Simulation summary

compound  symmetry  system  method  surface energy γ [J/m^2]
Co7Al3  P4/mmm, no. 123  (105)-oriented surface  r2SCAN meta-GGA  2.29